At the r2SCAN level, GaAl5Sb6 (P3m1) (remark: without LO-TO splitting) shows an ω_max(Γ) of 332 1/cm.
According to r2SCAN, TiCu2Al2 (I4/mmm) (remark: without LO-TO splitting) has an ω_max(Γ) of 348 1/cm.
According to r2SCAN+rVV10, Mo2TiS5Se (Cm) (on the lattice of Hf2TiS5Se) (remark: without LO-TO splitting) has an ω_max(Γ) of 421 1/cm.
At the LDA level, Ge2Se (Cmcm) (at a pressure of 2 GPa) (remark: without LO-TO splitting) shows an ω_max(Γ) of 305 1/cm.
At the r2SCAN+D3(BJ) level, Ti2HgCl4 (C2/m) (at a pressure of 1.5 GPa) (remark: without LO-TO splitting) shows an ω_max(Γ) of 406 1/cm.
At the MACE-MPA-0 (machine-learned potential) level, FeCoB2 (Imm2) (fixed FeRuB2 cell) (remark: without LO-TO splitting) shows an ω_max(Γ) of 661 1/cm.
According to PBEsol, CuSiPS (R3m) (remark: without LO-TO splitting) has an ω_max(Γ) of 561 1/cm.
According to PBEsol, AlVO4 (F-43m) (remark: without LO-TO splitting) has an ω_max(Γ) of 1037 1/cm.
At the PBEsol level, TiAgNiAl (F-43m) (remark: without LO-TO splitting) shows an ω_max(Γ) of 276 1/cm.
According to PBEsol, Bi2OS2 (Ibam) (+3% shear deformation between [100] and [001]) (remark: without LO-TO splitting) has an ω_max(Γ) of 441 1/cm.
At the GFN1-xTB (tight binding) level, In2Al2P3As (R3m) (-1.5% biaxial strain parallel to (0001)) (remark: without LO-TO splitting) shows an ω_max(Γ) of 393 1/cm.
According to r2SCAN, Cd3ZnTe3S (Pmm2) ([001] axis strained uniaxially by +1%) (remark: without LO-TO splitting) has an ω_max(Γ) of 254 1/cm.
According to vdW-DF-cx, Hf2RhNi (P4/mmm) (remark: without LO-TO splitting) has an ω_max(Γ) of 170 1/cm.
According to r2SCAN, HgBi2F8 (C2/m) (remark: without LO-TO splitting) has an ω_max(Γ) of 495 1/cm.
According to PET-OMat-S (machine-learned potential), SnPbGe2 (Pmc21) (remark: without LO-TO splitting) has an ω_max(Γ) of 205 1/cm.
At the PBEsol level, TiNbAlC (P-6m2) (remark: without LO-TO splitting) shows an ω_max(Γ) of 659 1/cm.
At the PET-OMat-S (machine-learned potential) level, Mg3Sc4Ti (P4/mmm) (remark: without LO-TO splitting) shows an ω_max(Γ) of 248 1/cm.
According to CHGNet 0.3.0 (machine-learned potential), SnSi3 (R-3m) (+3% biaxial strain parallel to (0001)) (remark: without LO-TO splitting) has an ω_max(Γ) of 403 1/cm.
According to PET-OMat-S (machine-learned potential), Nb5Ru (P4/mmm) (+1.6% uniaxial strain along [100]) (remark: without LO-TO splitting) has an ω_max(Γ) of 235 1/cm.
According to MACE-MPA-0 (machine-learned potential), Cs3AgBr2 (I4/mmm) (remark: without LO-TO splitting) has an ω_max(Γ) of 66 1/cm.
According to PET-OMat-S (machine-learned potential), HgIn4Bi4Se (R3m) (remark: without LO-TO splitting) has an ω_max(Γ) of 182 1/cm.
At the optB88-vdW level, NbO (Pm-3m) (remark: without LO-TO splitting) shows an ω_max(Γ) of 450 1/cm.
According to r2SCAN, Sr4SSe3 (P4/mmm) (remark: without LO-TO splitting) has an ω_max(Γ) of 226 1/cm.
At the PBEsol level, HfTiGe2O8 (I-4) (at a pressure of 2 GPa) (remark: without LO-TO splitting) shows an ω_max(Γ) of 785 1/cm.